DFT results

HSE06-D3(BJ)//r²SCAN+rVV10 run on bare α-quartz SiO2(0001) closed by siloxane bridges, etch step (*O)3SiF + HF(g) + H2O(g) → (*O)2SiF2 + *OH + H2O(g) (HF breaking the Si-O back bond, with H2O as the proton's relay; once the site has reacted with 1 HF), simulation cell of 1.44 nm² (remark: not checked against measurements) finished: co-adsorption energy of both molecules before reaction (negative if bound) = -0.80 eV, reaction energy (from the separated reactants to the separated products) = 0.27 eV, reaction energy (from the separated reactants to the separated products, at the best site found) = -0.30 eV, reaction energy (from the separated reactants to the adsorbed products, before desorption) = -0.21 eV
HSE06-D3(BJ)//r²SCAN+rVV10 with a ωB97M-V cluster correction run on β-Si3N4(0001) surface with 6.0 NH2 groups and 6.0 NH groups per nm², etch step (*N)2(*NH)Ti(NH2) + HF(g) + H2O(g) → (*N)2(*NH)TiF + H2O(g) + NH3(g) (HF replacing NH2, with H2O as the proton's relay; Ti in place of the reacting Si atom), simulation cell of 1.50 nm² (remark: not checked against measurements; a proton is already shared or passed in the adsorbed state) finished: co-adsorption energy of both molecules before reaction (negative if bound) = -1.57 eV